Computed values

Q: What does optB88-vdW//r2SCAN+rVV10 give for the reaction C4H9S* → C4H8 + SH* at a full inhibitor layer of butanethiol (bound by BuSH → C4H9S* + ½ H2; 5.6 per nm²) on clean TiN(100) surface (supercell area of 1.78 nm²) (remark: r2SCAN+rVV10 missed its lab check on layers' densities and losses)?
A: The activation barrier is 2.65 eV, the largest barrier from a minimum on the path itself is 2.71 eV, the reaction energy (to the adsorbed products) is 0.65 eV, the reaction energy (to the separated products) is 1.16 eV and the desorption energy of the gaseous product is 0.51 eV.

Task: estimate the CCSD(T)//ωB97X-D3(BJ) result for the gas-phase dissociation SiMe → Si + CH3 (remark: not checked against measurements).
Answer: bond dissociation energy at 0 K 2.93 eV

Q: What does rev-vdW-DF2//r2SCAN+rVV10 give for the reaction SiMe2(C2H4CF3)(NMe2) → SiMe2(C2H4CF3)* + NMe2* (SiMe2(C2H4CF3)(NMe2) = (dimethylamino)dimethyl(3,3,3-trifluoropropyl)silane) on OH-terminated amorphous Al2O3 (7.2 OH nm⁻²) (supercell area of 1.11 nm²) (remark: r2SCAN+rVV10 missed its lab check on barriers; crowded by its periodic images; one patch of a glass that a learned potential made; other bonds change too; the slab has a lower form)?
A: The activation barrier (from the adsorbed state) is 1.51 eV and the transition-state energy (relative to the separated reactants) is 0.29 eV.

Q: What does r²SCAN give for a Ga atom (bonded to 5 O; to 6 O without the defect; 3.67 Å from the defect) at an O vacancy (charge +2; the missing O was bonded to 2 In and 1 Ga; nearest metals Ga at 2.1 Å, In at 2.4 Å, In at 2.7 Å, Ga at 3.0 Å and Ga at 3.4 Å) in a-InGaO (In:Ga = 1:2) (remark: such values missed their lab check; a learned potential made the glass)?
A: The quadrupole coupling C_Q of ⁷¹Ga is -22.6 MHz and the field-gradient asymmetry η is 0.21.

Q: What does optB88-vdW//rev-vdW-DF2 give for TaBr4 adsorbed on Si-terminated TaSi2(10-12) (remark: the same calculation in rev-vdW-DF2 missed its lab check)?
A: The adsorption energy (negative if bound) is -2.92 eV and the formation energy (against Ta(s), HBr(g) and H2(g)) is -5.56 eV.

Task: estimate the LC-ωPBE-D3(BJ)/SMD//B3LYP-D4 result for Si-O bond breaking by F⁻(aq) in SiO2 modeled as a Si(OSiH3)2F-OSiH3 cluster (with 3 extra explicit water molecules and 1 M etchant, via an associative route) (remark: this method missed its lab check).
Answer: Gibbs energy of the reactant complex relative to the separated reactants (25 °C) 27.0 kJ/mol, Gibbs energy of the first transition state relative to the separated reactants (Si-F forms, 25 °C) 42.1 kJ/mol, Gibbs energy of the first intermediate relative to the separated reactants (adduct, 25 °C) 13.0 kJ/mol, Gibbs energy of the second transition state relative to the separated reactants (Si-O forms, 25 °C) 46.9 kJ/mol, Gibbs energy of the second intermediate relative to the separated reactants (adduct, 25 °C) 43.9 kJ/mol and Gibbs energy of the third transition state relative to the separated reactants (3 H transfers, 25 °C) 81.4 kJ/mol

Q: What does HSE06 give for oxygen vacancy in amorphous In–Ga–Zn–O (In:Ga:Zn = 3:2:1) (mean across 4 O positions with 2 In/1 Ga/1 Zn coordination) (remark: a learned potential made the glass; not checked against measurements)?
A: The lowest single-hop barrier (charge +2, the vacancy moves) is 0.60 eV.

Q: What does PBEsol give for NbAu2 (P6/mmm) (remark: not checked against measurements; the lattice has imaginary phonons at 295 K in one or more functionals)?
A: The Fermi surface area summed over both spins is 18.6 Å⁻², the mean Fermi velocity is 7.47 ×10⁵ m/s and the density of states at the Fermi level is 0.290 states/(eV atom).

Task: estimate the r2SCAN+rVV10 result for one H adatom on unsupported puckered single-layer GeS (remark: not checked against measurements).
Answer: formation energy when neutral (from H2 gas) 1.14 eV

Task: estimate the ωB97M-V//ωB97X-D3(BJ) result for the production of SiH3⁻ plus Zr(SiH3)3 by dissociative attachment of a free electron to vapor-phase Zr(SiH3)4 (remark: not checked against measurements).
Answer: thermochemical threshold energy at 0 K 0.84 eV

Q: What does HSE06 on r2SCAN geometries give for an O atom (neighbours Zn at 1.99 Å (which has 4 O), In at 2.04 Å (4 O), In at 2.19 Å (6 O), In at 2.35 Å (6 O); 3.23 Å from the defect) at an O vacancy holding one H (charge +1; as H on metal; the missing O was bonded to 3 In and 1 Zn; nearest metals In at 2.0 Å, Zn at 2.5 Å, In at 2.6 Å, In at 2.8 Å and In at 3.0 Å) in a-InZnO (In:Zn = 5:1) (remark: such values missed their lab check; a learned potential made the glass)?
A: The quadrupole coupling C_Q of ¹⁷O is -3.28 MHz and the field-gradient asymmetry η is 0.79.

Task: estimate the harmonic transition-state theory on RPBE//rev-vdW-DF2 result for *CH2OH → *HCHO + *H over Rh(211).
Answer: log10 of the forward rate constant in s⁻¹ (200 °C) 7.4, log10 of the forward rate constant in s⁻¹ (300 °C) 8.3, log10 of the forward rate constant in s⁻¹ (400 °C) 9.0 and log10 of the backward rate constant in s⁻¹ (300 °C, per site at unit coverages) 4.6